DFT results

Ir (Fm-3m, cubic), unsupported (100) film with a thickness of 1.73 nm, made, 9 ML, T = 300 K, I ∥ [001] / PBEsol on rescaled r2SCAN geometries (remark: not checked against measurements) / conductance per unit width in the ballistic limit 37.1 G₀/nm / ballistic electrical conductance divided by cross-section area 1.66 ×10¹⁵ S/m² / bulk-normalized ballistic conductance per area 0.808 / conductivity normalised by its bulk value at the same constant τ 0.661